According to transition-state theory on r2SCAN+rVV10, a single Cr atom adsorbed on Re(0001) (remark: this method missed its lab check on barriers; functionals disagree on its spin) has a single-path hopping rate in the most favourable direction at 25 °C of 4.7e+10 s⁻¹.
At the r2SCAN level, the (Mg_Si–Si_C) defect complex in 4H-silicon carbide (4H polytype, charge -1, C3v symmetry) shows a mean separation of the defect's magnesium atom from 3 neighbouring carbon atoms of 2.032 angstrom and a total magnetic moment (spin contribution) of 1 Bohr magnetons.
According to PBE0-D3(BJ)/SMD//B3LYP-D4, the Si(OH)₂F-CH₃ + H2O reaction (aqueous, NH₃-assisted, Si-C cleavage, low-k OSG cluster model) (3 further explicit waters, etchant at 1 mol/L, associative path) (remark: this method missed its lab check) has a complexation free energy at 25 °C (reactant complex minus separated reactants) of 7.9 kJ mol⁻¹, an activation free energy ΔG‡ from the isolated reactants to TS1 at 25 °C (H transfer with formation of the Si-O bond) of 50.6 kJ mol⁻¹, a Gibbs free energy of the intermediate (adduct) relative to the separated reactants at 25 °C of 34.2 kJ mol⁻¹, a ΔG_TS2 relative to the free reactants (Si-C breaking with H transfer, T = 25 °C) of 146.6 kJ mol⁻¹ and a G(product complex) − G(separated reactants) at 25 °C of -76.4 kJ mol⁻¹.
At the HSE06 level, interstitial H near the interface of amorphous Al2O3 on ZnO(11-20) (2.3 Å into the ZnO from interface 1, bonded to 1 O at charge +1, bonded to 2 Zn at charge -1, Fermi level at the VBM of ZnO, against H2 molecules) (remark: one site in one model; not checked against measurements) shows a formation energy for a defect charge of +1 of -2.65 eV, a formation energy for a defect charge of 0 of 2.62 eV and a formation energy for a defect charge of -1 of 4.16 eV.
According to HSE06, the (Ge_Si–Kᵢ) defect complex in alpha-quartz silica (charge 0, spin 1/2, about C1 symmetry, nucleus: O with 1 Si at 1.59 Å and 1 Ge at 1.84 Å, 1.84 Å from the atom with the most spin) (remark: this charge is never the stable one) has an oxygen-17 hyperfine interaction tensor eigenvalue closest to zero of -107 MHz, a ¹⁷O HFC principal value A_ii (second largest in magnitude) of -107 MHz, a ¹⁷O HFC principal value A_ii (greatest in magnitude) of -190 MHz and a core-polarization contribution to the ¹⁷O isotropic hyperfine coupling constant of 21.2 MHz.
At the r2SCAN ΔSCF level, a Cu_Zr center in monoclinic zirconia (P2₁/c) (charge -1, atom: O with 3 Zr at 2.04 to 2.18 Å, 3.1 Å from the defect) (remark: such values missed their lab check; the ground state's spin is unsure) shows a ΔE_B(O 1s) relative to the same site in the perfect lattice of -0.91 eV, an O 1s core-level binding energy shift relative to the average over O sites in the perfect crystal of -0.69 eV, an initial-state component of the oxygen 1s XPS chemical shift, referenced to the same crystallographic site in the defect-free host of -0.84 eV and a final-state relaxation contribution to the O 1s BE shift from the perfect-lattice value at the same site of -0.07 eV.
According to DD-PBE0 on HSE06 geometries, the (Lu_Hf–Zr_Hf) defect complex in monoclinic hafnium oxide (charge +1, spin 1, about C1 symmetry, nucleus: Lu with 7 O at 2.13 to 2.43 Å, part of the defect, 2.25 Å from the atom with the most spin) has an atomic spin population (Voronoi partitioning) of 0.008 electrons.
At the r2SCAN on HSE06 geometries level, the (Y_Al–Oᵢ) defect complex in alpha-alumina (R3̄c) (charge -1, spin 1/2, about C1 symmetry, nucleus: O with 3 Al at 1.79 to 1.90 Å and 1 Y at 2.11 Å, 3.86 Å from the atom with the most spin) (remark: this charge is never the stable one; in a test radical the isotropic part was over 25% off the all-electron value) shows a ¹⁷O isotropic hyperfine coupling constant of -13.1 MHz and an axial component of the ¹⁷O hyperfine tensor, (A∥ − A_iso)/2 of -6.52 MHz.
According to ωB97M-V/SMD//B3LYP-D4, the aqueous cleavage of the Si-H bond of SiH(GeH3)(OH)-H (a cluster model of SiGe) by OH⁻ (3 further explicit waters, etchant at 1 mol/L, associative path) (remark: this method missed its lab check) has a complexation free energy at 25 °C (reactant complex minus separated reactants) of -13.8 kJ mol⁻¹, a ΔG of TS1 for Si-O bond formation at 25 °C with respect to the separate reactants of 42.2 kJ mol⁻¹, a Gibbs free energy at 25 °C of adduct intermediate Int1 referenced to the infinitely separated reactants of 1.7 kJ mol⁻¹, a G(TS2) − G(separated reactants) for the Si–H bond-breaking step at 25 °C of 41.3 kJ mol⁻¹, a relative free energy of the bond-cleaved second intermediate bearing a new group on its center (25 °C, sum of isolated reactants set to zero) of 15.4 kJ mol⁻¹ and a free energy of the third activated complex (H transfer) relative to the sum of the individual reactant free energies at 25 °C of 20.7 kJ mol⁻¹.
According to HSE06, V_O near the SiO₂/GaN(11̄00) interface (5.4 Å into the amorphous SiO2 from interface 1, at a site bonded to 2 Si) (remark: one site in one model; this method missed its lab check) has an effective U for charge state +1 of -1.51 eV.
At the HSE06 level, Sn on Ga's site next to interstitial H in wurtzite GaN (P63mc) (charge +1, spin 1/2, about Cs symmetry, nucleus: N with 3 Ga at 1.95 to 1.97 Å and 1 Sn at 2.08 Å, 2.08 Å from the atom with the most spin) (remark: this charge is never the stable one) shows a local p-channel spin population (PAW-sphere projection) of 0.084 electrons.
At the LAK on r2SCAN geometries level, a Zn atom (bonded to 4 O; 3.18 Å from the defect) at interstitial H (charge +1; as a hydroxyl; nearest metals Zn at 2.3 Å, Zn at 2.5 Å, In at 2.6 Å, In at 2.9 Å and Zn at 2.9 Å) in amorphous indium-zinc oxide (1:3 In:Zn) (remark: such values missed their lab check; a learned potential made the glass; includes a lasting rearrangement of the glass) shows a ⁶⁷Zn quadrupole coupling C_Q (eQV_zz/h) of -10.0 MHz.
At the ωB97M-V/C-PCM//B3LYP-D4 level, HO₂⁻-induced Si–N scission in Si(CH₃)₃-NHSiH₃ (a cluster mimicking SiCN) in aqueous medium via a pathway that preserves the reagent's O–O bond (3 further explicit waters, etchant at 1 mol/L, an alternative to the lowest path found, associative path) (remark: this method missed its lab check; ωB97M-V's Si-N barriers are far below those from measured etch rates) shows a largest free energy barrier at 25 °C measured from the reactants or any preceding minimum of 99.3 kJ mol⁻¹.
At the harmonic transition-state theory on optB88-vdW//rev-vdW-DF2 level, the elementary step Mo(PF₃)₆* + * → Mo(PF₃)₅* + PF₃* on Mo(110) (remark: the same calculation in rev-vdW-DF2 missed its lab check on barriers; only an estimate, as no saddle converged; a reactant or product has no intact minimum; further bonds break past the saddle) shows a log10 of the reaction probability per gas-surface collision at 300 °C of -8.2.
According to PBEsol (partly with r2SCAN force constants) + T-matrix and Boltzmann transport, a Cᵢ center in periclase (magnesium oxide) (charge +4, no free-carrier scattering) (remark: the same calculation in r2SCAN missed its lab check on dopants that give free carriers; the defect's scattering is probably a little low) has a defect density required to reduce the lattice thermal conductivity by 10% at 300 K of 1.3e+19 cm⁻³ and a defect density required to reduce the lattice thermal conductivity by 50% at 300 K of 1.6e+20 cm⁻³.
According to r2SCAN, the 11 non-hydroxyl O atoms (those within 4 Å of the defect) at interstitial H (charge +1; as a hydroxyl; nearest metals Zn at 2.3 Å, In at 2.5 Å, In at 2.6 Å, In at 2.8 Å and In at 2.9 Å) in amorphous indium-zinc oxide (1:2 In:Zn) (remark: not checked against measurements; a learned potential made the glass; without the cell's charged background, about 0.2 eV higher per unit of positive charge) has an average initial-state O 1s core-level binding energy shift relative to the same atoms in the defect-free structure of 0.06 eV.